Simulation summary

Crystal & System & Method & Remark & E$_{form}$ per adsorbate (mean, 14.3 nm⁻², reference states NH$_{3}$(g), H$_{2}$(g)) [eV] & E$_{form}$ per adsorbate (mean, 15.4 nm⁻², reference states NH$_{3}$(g), H$_{2}$(g)) [eV] \\
\hline
NH$_{2}$ on CoAl(110) with mixed Al/Co termination & cell cross-section 0.91 nm^2 & rev-vdW-DF2 & not checked against measurements; the surface itself rearranges; at best metastable in rev-vdW-DF2 & 0.01 & 0.21 \\